Computed values

Formula, Space group, Functional, v_L (polycrystal) [km s⁻¹], Transverse elastic wave velocity in the polycrystal [km s⁻¹], Debye temperature derived from elastic moduli [K], measured
Cd4 Se1 Te5 Zn2, "Cm, monoclinic", DFT-PBEsol, 3.405, 1.691, 179.9, -
ordered In₀.₅Al₀.₅P₀.₂₅Sb₀.₅As₀.₂₅, "Pmm2, orthorhombic", DFT-PBEsol, 4.480, 2.451, 268.8, -
Ag2 Au1 Ti1, "I4/mmm, tetragonal", DFT-PBEsol, 4.218, 2.009, 264.8, -
Ge, P42/mnm, DFT (LDA), 4.767, 2.741, 309.2, "Ge (Fd-3m): longitudinal speed of sound = 5.41 km/s, transverse speed of sound = 3.1 km/s (293 K), Debye temperature = 374 K (pure)"
YCuZn, Cmcm, DFT-PBEsol, 4.493, 2.347, 298.8, -
ordered GaP₀.₄As₀.₄Sb₀.₂, "Imm2, orthorhombic", DFT-PBEsol, 5.060, 2.951, 344.4, -
Ba2 O6 Pd1 Zr1, "Fm3̄m, cubic", PET-OMat-S+D3(BJ) (machine-learned potential), 6.305, 3.631, 499.6, -
Al3 Co1 Cu1 Ni1, "Amm2, orthorhombic", DFT-PBEsol, 6.297, 3.304, 476.8, -
As2 In4 N1 P1, "Cm, monoclinic", PET-MAD-S 1.6 (machine-learned potential), 4.416, 2.326, 268.2, -
Lu3 Zr1, "Pm3̄m, cubic", MACE-MPA-0 (machine-learned potential), 3.473, 1.989, 218.5, -
Au4 In7 Sb1, "P4̄3m, cubic", PET-OMAD-S (machine-learned potential), 2.950, 1.137, 133.9, -
In2GaAlSb3As, P1, MACE-MPA-0 (machine-learned potential), 3.844, 2.063, 218.1, -
Ba2LaPdO6, Fm-3m, MACE-MPA-0 (machine-learned potential), 4.995, 2.589, 341.1, -
Ca1 Mg2 Pd1 Pt1, "Cmcm, orthorhombic", DFT-PBEsol, 4.058, 1.956, 240.0, -
B1 Ga1 In1 Sb3, "Cc, monoclinic", DFT-PBEsol, 4.263, 2.462, 274.8, -
Pd1 Pt1 Si4 Zr4, "C2/m, monoclinic", DFT-PBEsol, 6.284, 3.619, 468.8, -
Ir1 Sr1 Zn1, "Imma, orthorhombic", DFT-PBEsol, 3.816, 1.900, 238.1, -
Mo1 Pd1 Zr2, "Fm3̄m, cubic", PET-OMat-S (machine-learned potential), 5.069, 2.541, 320.8, -
Ag1 Ga2 Li1 Se4, "I4̄, tetragonal", HISS, 3.957, 2.067, 239.0, -
Co1 Nb2 Rh5, "I4/mmm, tetragonal", DFT-PBEsol, 6.590, 3.776, 520.2, -
ordered BaMg₀.₅Cd₀.₅Pt₂In, "C222, orthorhombic", DFT-r2SCAN, 3.312, 1.496, 174.8, -
Al3 Pt1 Rh1 Ru1, "Amm2, orthorhombic", DFT-PBEsol, 5.628, 3.081, 424.2, -
Co3 Fe1 Mn4, "Im3̄m, cubic", MEAM (force field), 5.370, 2.366, 352.5, -
ordered Al₀.₅Ga₀.₅P₀.₂₅As₀.₂₅Sb₀.₅, "Amm2, orthorhombic", SevenNet-0 (machine-learned potential), 4.317, 2.156, 243.8, -